Computed values

Formula & Case & Functional & Remark & Result \\
\hline
interstitial H near the interface of amorphous SiO2 on monolayer MoS2 & 0.4 Å into the monolayer MoS2 from interface 2, bonded to 1 O at charge +1, bonded to 1 S at charge -1 & TASK & one site in one model; one charge is only metastable; the same calculation in HSE06 missed its lab check & 0/-1 transition energy above the valence-band top of single-layer MoS2 1.85 eV \\
sulfur on the oxygen site near the a-Al2O3/1L-MoS2 interface & 3-coordinated site (all Al) in amorphous Al2O3, 3.6 Å away from interface 1 & TASK & one site in one model; a metastable level in HSE06; includes a wider rearrangement of the stack; not converged with the cell's size; the same calculation in HSE06 missed its lab check & +2/+1 transition energy above the valence-band top of single-layer MoS2 0.71 eV \\